1. PdBi (P6_3/mmc): hybrid DFT (HSE06) (remark: not checked against measurements) Fermi surface area (both spin channels included) 29.4 Å⁻², mean Fermi velocity vF 12.1 ×10⁵ m/s, N(EF) 0.353 states/(eV atom)
2. RhSi (Pnma): DFT-PBEsol (remark: not checked against measurements) Fermi surface area (both spin channels included) 10.0 Å⁻², mean Fermi velocity vF 3.40 ×10⁵ m/s, N(EF) 0.274 states/(eV atom)
3. YNi4B (P6/mmm): DFT-PBEsol (remark: not checked against measurements) Fermi surface area (both spin channels included) 19.9 Å⁻², mean Fermi velocity vF 4.16 ×10⁵ m/s, N(EF) 0.379 states/(eV atom)
4. Heusler LiNi2Sn: DFT-PBEsol (remark: not checked against measurements; the lattice has imaginary phonons at 295 K in one or more functionals) Fermi surface area (both spin channels included) 42.3 Å⁻², mean Fermi velocity vF 6.21 ×10⁵ m/s, N(EF) 0.577 states/(eV atom)
5. tin monophosphide (SnP) (I4mm): RPBE (remark: not checked against measurements) Fermi surface area (both spin channels included) 23.5 Å⁻², mean Fermi velocity vF 13.0 ×10⁵ m/s, N(EF) 0.274 states/(eV atom)
6. hexagonal niobium disilicide: DFT-PBEsol (remark: not checked against measurements) Fermi surface area (both spin channels included) 15.7 Å⁻², mean Fermi velocity vF 4.50 ×10⁵ m/s, N(EF) 0.375 states/(eV atom)
7. L12 TaIr3: TASK (remark: not checked against measurements) Fermi surface area (both spin channels included) 22.3 Å⁻², mean Fermi velocity vF 8.47 ×10⁵ m/s, N(EF) 0.259 states/(eV atom)
8. CsCl-type rhodium aluminide: DFT-PBEsol (remark: not checked against measurements) Fermi surface area (both spin channels included) 18.1 Å⁻², mean Fermi velocity vF 8.38 ×10⁵ m/s, N(EF) 0.232 states/(eV atom)
9. CaF2-type platinum dialuminide: hybrid DFT (HSE06) (remark: not checked against measurements) Fermi surface area (both spin channels included) 37.6 Å⁻², mean Fermi velocity vF 12.5 ×10⁵ m/s, N(EF) 0.338 states/(eV atom)
10. LuNi2Si2 (I4/mmm): DFT-PBEsol (remark: not checked against measurements) Fermi surface area (both spin channels included) 32.2 Å⁻², mean Fermi velocity vF 5.16 ×10⁵ m/s, N(EF) 0.660 states/(eV atom)
11. B20 cobalt monosilicide (P2_13): r2SCAN with spin–orbit coupling (remark: not checked against measurements) Fermi surface area (both spin channels included) 2.66 Å⁻², mean Fermi velocity vF 1.77 ×10⁵ m/s, N(EF) 0.140 states/(eV atom)
12. Li2PdAl (F-43m): DFT (r2SCAN) (remark: not checked against measurements) Fermi surface area (both spin channels included) 37.0 Å⁻², mean Fermi velocity vF 9.78 ×10⁵ m/s, N(EF) 0.348 states/(eV atom)